{"compound": "clean Mo(110)", "system": "C atom (in C10H9ClHf; bonded to H, 2 C and Hf, and to Mo of the surface; one of 2 alike) of reacted HfCp2Cl2 (split into C10H9ClHf (on Mo), H (on Mo) and Cl (on Mo)), at a coverage of 0.89/nm²", "method": "RPBE ΔSCF on r2SCAN+rVV10 geometries", "remark": "its lab check passed, but had no case like this; other products may be lower", "C 1s binding energy (referenced to the Fermi level, calibrated to one measured line) [eV]": 284.38}
{"compound": "clean (110) surface of RuAl", "system": "C atom (in C4H9S; bonded to 2 H and 2 C; one of 2 alike) of reacted BuSH (split into C4H9S (on Ru) and H (on Ru)), at a coverage of 1.00/nm²", "method": "PBEsol ΔSCF on r2SCAN+rVV10 geometries", "remark": "its lab check passed, but had no case like this; other products may be lower", "C 1s binding energy (referenced to the Fermi level, calibrated to one measured line) [eV]": 284.71}